Q: What does PBE0-D3(BJ)//ωB97X-D3(BJ) give for the gas-phase ion-pair formation e⁻ + PtF(acac) → Pt(acac)⁺ + F⁻ + e⁻ (acac: acetylacetonato) (remark: not checked against measurements)?
A: The thermochemical threshold E_th(0 K) is 8.12 eV.

Task: estimate the LAK on r2SCAN geometries result for an O atom (bonded to 3 In and 1 Zn at 1.90 to 2.21 Å) in amorphous In-Zn-O with In:Zn = 1:2 (no defects, quench #5) (remark: such values missed their lab check; a learned potential made the glass).
Answer: nuclear quadrupole coupling constant C_Q of ¹⁷O -2.31 MHz

Q: What does r2SCAN+rVV10 give for W(CO)6 adsorbed on bare wurtzite ZnO(10-10) (coverage 0.75 per nm², intact)?
A: The adsorption-induced deformation energy of the surface is 1.39 eV, the molecular deformation energy on adsorption is 1.71 eV, the interaction energy of the deformed adsorbate and surface is -4.65 eV and the ΔE_c,nl on adsorption (nonlocal dispersion term) is -0.62 eV.

Q: What does GGA-PBEsol give for Al0.75Sc0.25N in the NaCl (B1) structure containing 8.33% magnesium and 8.33% hafnium on the metal sites (fully relaxed, single Al28Sc12Hf4Mg4N48 SQS) (remark: the same calculation in r2SCAN+rVV10 missed its lab check)?
A: The energy above the wurtzite phase is -17.2 meV per formula unit.

Q: What does HSE give for the Cd_Sr defect in cubic perovskite strontium titanium trioxide (chemical potentials referenced to the elemental phases) (remark: not checked against measurements)?
A: The formation energy for E_F in the middle of the band gap is 5.16 eV, the favoured charge state with the Fermi energy at the middle of the band gap is 0.00 e, the defect formation energy at the valence band maximum (q = +2) is 3.62 eV and the defect formation energy at the valence band maximum (q = 0) is 5.16 eV.

Q: What does r2SCAN+rVV10 on rescaled rev-vdW-DF2 geometries give for near-surface O migration away from the bulk at stepped Ir(211) (O_sub → O_ads between lowest-energy sites, starting depth ≤ 2.15 Å, weakest-bound of 4 adatoms per cell (5.5 nm⁻²), the rest coadsorbed) (remark: not checked against measurements; the highest saddle may be that of a move along the surface; the saddle leads to a state with a displaced host atom)?
A: The energy barrier for the entire pathway, neglecting zero-point vibrational energy is 0.06 eV.

Task: estimate the r2SCAN+rVV10//rev-vdW-DF2 result for CH3CNCH3 adsorbed on Al/Cu-terminated η2-CuAl(001) (axes b < c < a) (remark: the same calculation in rev-vdW-DF2 missed its lab check).
Answer: formation energy w.r.t. CH4(g) + NH3(g) + H2(g) 2.41 eV

Task: estimate the RPBE//rev-vdW-DF2 result for the reaction HCOOH* → COOH* + H* on Mo(321) precovered with 1.2 C6H6 per nm² (1.67 nm² cell) (remark: not checked against measurements).
Answer: ΔE of reaction with adsorbates at infinite separation -0.46 eV

Q: What does r²SCAN give for an O atom (bonded to 2 Ga and 1 Zn; 3.24 Å from the defect) at an O vacancy holding one H (charge -1; as H on metal; the missing O was bonded to 3 Ga; nearest metals Ga at 1.6 Å, Ga at 2.1 Å, Ga at 2.2 Å, Zn at 3.2 Å and Ga at 3.6 Å) in amorphous Ga-Zn-O with Ga:Zn = 5:1 (remark: not checked against measurements; a learned potential made the glass; metals trap two of the electrons; without the cell's charged background, about 0.2 eV higher per unit of positive charge; with the core hole its sign may differ)?
A: The initial-state O 1s core-level shift (CLS) from the mean O binding energy in the defect-free film is -0.08 eV and the initial-state O 1s core-level binding energy shift relative to the same atom in the defect-free structure is 0.01 eV.

Q: What does r2SCAN+rVV10 give for the etch step (*Ge)2(*GeH)Ge• + CF3I(g) → (*Ge)2(*GeH)GeI + CF3(g) (the dangling bond taking I from CF3I) on H-terminated Ge(100)-(2×1) (one H per dimer atom) (supercell cross-section 1.28 nm²)?
A: The zero-point energy term in the adsorption energy of the pre-reaction complex is -0.02 eV and the zero-point contribution to ΔE_rxn from separated reactants to separated products is -0.02 eV.

Task: estimate the r2SCAN on HSE06 geometries result for the In_Sn–N_O pair in rutile tin(IV) oxide (space group P4_2/mnm) (charge +3, spin 1/2, about C1 symmetry, nucleus: Sn with 6 O at 2.02 to 2.24 Å, 3.1 Å from the atom with the most spin) (remark: the isotropic part lacks core polarization).
Answer: isotropic component of the tin-119 hyperfine tensor -253 MHz and ¹¹⁹Sn dipolar hyperfine coupling T (A∥ = a_iso + 2T) -12.5 MHz

Q: What does r²SCAN give for the Al_Ti–Ga_Ti pair in rutile titanium(IV) oxide (charge -2, atom: Al with 6 O at 1.89 to 1.95 Å, part of the defect)?
A: The QTAIM atomic charge of Al in the ground state is 2.54 e.